AgInSn in Ima2 by AM05 -> N(E) within ~0.2 eV of EF 0.397 states/eV per atom